SG4 gives a thin film exposing the (101̄0) face of As₂GaY₆ (about 14 Å thick (on the ordered crystal's own axes), with Lu for the outermost Y) an electron work function of 2.91 eV.
DFT-r2SCAN gives a thin film exposing the (100) face of Cu₂Si₂Yb (about 8 Å thick) an electron work function of 4.24 eV.
DFT-r2SCAN predicts that the (110) face of Fe₃NiPt₂ (P4/mmm, tetragonal) (7.5 Å film) has an electron work function of 4.81 eV.
DFT-PBEsol gives the (001) face of SiWZr (Pnma, orthorhombic) (8.2 Å film) an electron work function of 4.21 eV.
DFT-PBEsol gives the (110) surface of Fe5Pt2PdNi2 (Pmmm) (4.3 Å film) an electron work function of 5.00 eV.
DFT-r2SCAN gives the (100) face of CoIrSi₂Sr (I4̄m2, tetragonal) (8.0 Å film) an electron work function of 3.94 eV.
DFT-r2SCAN predicts that the (11-20) surface of Ti4SbN2S (P-6m2) (7.9 Å film) has an electron work function of 3.83 eV.
DFT-PBEsol predicts that the (010) face of molybdenum diarsenide (C2/m, monoclinic) (8.2 Å film) has an electron work function of 4.67 eV.
r²SCAN+SOC predicts that the (100) surface of Ba2Sr6Ca (C2/m) (12.6 Å film) has an electron work function of 2.46 eV.
r²SCAN+D3(BJ)-ATM gives the (010) surface of Ba2Cu2BiS5 (C2/m) (8.1 Å film) an electron work function of 4.58 eV.
r²SCAN-L predicts that the (112̄0) face of titanium monoselenide (P6̄m2, hexagonal) (8.4 Å film) has an electron work function of 3.83 eV.
SOGGA predicts that the (001) face of Ag₂Au₅In₃ (C2/c, monoclinic) (10.3 Å film) has an electron work function of 4.50 eV.
DFT-r2SCAN gives the (110) face of Al₅CuRu₄ (P4/mmm, tetragonal) (8.5 Å film) an electron work function of 4.76 eV.
DFT-PBEsol predicts that the (100) surface of SrAu2Sn2 (P21/m) (9.5 Å film) has an electron work function of 3.96 eV.
HISS+SOC predicts that a thin film exposing the (001) face of GaSc₂Sn₃ (about 8 Å thick (on the ordered crystal's own axes)) has an electron work function of 4.34 eV.
DFT-r2SCAN gives the (010) face of CaNi₂P₄ (Fddd, orthorhombic) (4.6 Å film) an electron work function of 4.09 eV.
r²SCAN+rVV10 predicts that the (100) surface of PbSe2 (I4/mcm) (9.6 Å film) has an electron work function of 4.74 eV.
r²SCAN+D3(BJ) predicts that the (311) surface of Po (Pm-3m) (6.0 Å film) has an electron work function of 4.67 eV.
DFT-r2SCAN predicts that the (11-20) surface of Sc2Ir3Zn (P-3m1) (13.3 Å film) has an electron work function of 4.39 eV.
MS-B86bl predicts that the (110) face of Fe₂MoPt₃ (P4/mmm, tetragonal) (7.6 Å film) has an electron work function of 4.79 eV.
DFT-HSE06 gives a thin film exposing the (001) face of Au₆Cu₅In (about 13 Å thick ({110} on the underlying cubic axes), with Ni for the outermost Au) an electron work function of 4.51 eV.
r²SCAN+rVV10 predicts that the (100) face of Cu₂La₃Ni₇ (C2/m, monoclinic) (8.2 Å film) has an electron work function of 3.46 eV.
DFT-PBEsol gives the (010) face of AlC₄Nb₂Ti (C2/m, monoclinic) (7.7 Å film) an electron work function of 4.29 eV.
DFT (LDA) predicts that the (110) face of C₅HfTi₄ (I4/m, tetragonal) (9.8 Å film) has an electron work function of 4.51 eV.
DFT-PBEsol predicts that a thin film exposing the (0001) face of AlCo₂Ge₂ (about 9 Å thick (on the ordered crystal's own axes), with Sn for the outermost Ge) has an electron work function of 4.17 eV.
HSE12 gives a (001) film of ZrTiSn (about 8 Å thick (on the ordered crystal's own axes), with Pb for the outermost Sn) (remark: doubtful: this k-mesh is coarse for a metal) an electron work function of 3.51 eV.
DFT-r2SCAN gives the (010) face of Au₂Bi₂Sn (P2₁/m, monoclinic) (4.3 Å film) (remark: doubtful) an electron work function of 4.22 eV.
HISS predicts that a thin film exposing the (100) face of PtZn₃ (about 8 Å thick, with Pd for the outermost Pt) (remark: doubtful) has an electron work function of 4.49 eV.
DFT (LDA) predicts that a sheet of TiS5 (Cmcm) (3 layers) has an electron work function of 5.30 eV.
MS-B86bl predicts that the (101̄0) face of As₂In₃P (P3̄m1, trigonal) (13.7 Å film) has an electron work function of 4.37 eV.
DFT-r2SCAN gives the (100) face of PtSe₄Y₅ (I4/mmm, tetragonal) (6.0 Å film) an electron work function of 2.98 eV.
DFT-HSE06 predicts that the (110) face of CaPt₂Y (Fm3̄m, cubic) (9.7 Å film) has an electron work function of 3.08 eV.